Calculated properties

formula, case, functional, remark, A_iso(²⁹Si) [MHz], anisotropic ²⁹Si hyperfine constant b (A∥ = a + 2b) [MHz]
3C-SiC, "P–vacancy defect pair (P_Si–Va_Si), 3C polytype, charge -1, spin 1, about Cs symmetry, nucleus: Si with 4 C at 1.82 to 1.91 Å, 1.82 Å from the atom with the most spin, mean of 2 alike", DFT-HSE06, the isotropic part lacks core polarization, 13.2, 0.13
Si, "In–Cr defect pair (In_Si–Crᵢ), charge 0, spin 5/2, about C3v symmetry, nucleus: Si with 4 Si at 2.32 to 2.42 Å and 1 Cr at 2.50 Å, 2.5 Å from the atom with the most spin, mean of 3 alike", r2SCAN on HSE06 geometries, the isotropic part lacks core polarization, 7.81, 0.82